1. molybdenum disulfide, freestanding sheet, in-plane strain: -0.8%, biaxial: r2SCAN E(ε) − E(0) 2.361 meV atom⁻¹, mean in-plane 2D stress (positive = tensile) -1.450 N/m
2. C2NbSb (P63mc): r2SCAN ρ 5.076 g/cm3, ⟨dNN⟩ 2.103 Å, lattice parameter along the a axis 3.394 Å, unit-cell parameter c 15.65 Å, average Nb-site bond length (4 nearest neighbors) 2.052 Å
3. AsBaNiO6Sr (P4/nmm): rSCAN (remark: doubtful: it includes the strain energy of another functional's geometry) formation energy per atom -2.0 eV/atom
4. K2NbO6Ta (P4/mmm), under 8 GPa: PBEsol lattice parameter along the a axis 3.939 Å, unit-cell parameter c 7.878 Å, ρ 6.088 g/cm3, ⟨dNN⟩ 2.130 Å, minimum first-shell coordination distance d_min of K 2.778 Å, largest K–ligand distance in the first coordination shell 2.792 Å